Calculated properties

We ran WC on Sb₄P₃I₃ (space group Pm) (under an applied pressure of 1 GPa) (remark: doubtful) and found that its DOS near E_F (about ±0.4 eV) is 0.274 states/eV per atom. We ran DFT-LDA on a 2D form of Hf₂ZrS₂Se₄ (uniaxially strained in-plane by +2.25%, normal to a shortest lattice vector) (remark: doubtful) and found that its ionization energy is 5.9 eV.